Simulation summary

Crystal, Space group, measured, Functional, Remark, Bulk modulus K [GPa]
Sr2CuAgZn, Cm, -, r²SCAN, -, 32
RuWO5, Amm2, -, PBEsol, -, 219
CdZn4S5, Imm2, -, Stillinger-Weber (force field), -, 76
CsKMgSnS4, I222, -, PBEsol, -, 25
Pb3CdS2Se2, R-3m, -, PBEsol, -, 62
Ni4In6BiSb, Amm2, -, PBEsol, -, 94
Ca4Mg6Zn3In, P1, -, PET-MAD-S 1.6 (machine-learned potential), -, 33
SrMg5TeSe5, P1, -, PET-OMAD-S+D3(BJ) (machine-learned potential), -, 60
In2AlN2As, Imm2, -, PBEsol, -, 109
Pb3Zn2S5, C2/m, -, PBEsol, -, 34
MoMnIrSi, F-43m, -, SevenNet-l3i5 (machine-learned potential), -, 220
A15 V3Pt, Pm-3n, -, HSE06, -, 249
BiSb3P4S4, P1, -, rVV10, -, 21
Sr2Pd3CuZn4, P-4m2, -, PBEsol, -, 78
Pb4SnSe5, Immm, -, PBEsol, -, 54
Ir2CoAl, P3m1, -, r²SCAN, doubtful, 246
reidite (ZrSiO4), -, "ZrSiO4 (zircon, I41/amd): bulk modulus 234 GPa (single crystal, 298 K, assumed K' of 4; data considered anomalous, high-pressure X-ray diffraction)", r²SCAN, -, 247
Y4SnSbSe2, P2/m, -, PBEsol, -, 69
KMnCl3, P4/mbm, -, r²SCAN, not the ground state, 37
As7P, P1, -, rVV10, -, 31
MgTiOs2, Cmmm, -, PBEsol, -, 185
CsRb3F8, Immm, -, r²SCAN, -, 23
Co10NiPtAl4, Imm2, -, EAM (force field), -, 149
Sn4GeSSe9, Cm, -, rVV10, -, 35